Computed values

Crystal; Space group; Method; Width of hyperbolic range [eV]; Mean interband ε2 from 800 to 2500 nm
orthorhombic La3NiPt2ZnSn2; Amm2, no. 38; DFT-r2SCAN; 0.00; 33
Sc2Pt2Zn3; C2/m; DFT-r2SCAN; 0.00; 42
rhombohedral Sc2Pd4InSn; R-3m, no. 166; DFT-r2SCAN; 0.00; 26
tetragonal Pd2AgAl3; P4/mmm, no. 123; DFT-r2SCAN; 0.00; 7.0
orthorhombic ScNiB2; Pnma, no. 62; DFT-r2SCAN; 0.00; 43
rhombohedral Ag12GaAl6; R-3, no. 148; DFT-r2SCAN; 0.00; 49
AgTaS2; P63/mmc; DFT-r2SCAN; 0.09; 8.0
monoclinic TiPtZn2; P21/m, no. 11; DFT-r2SCAN; 0.00; 43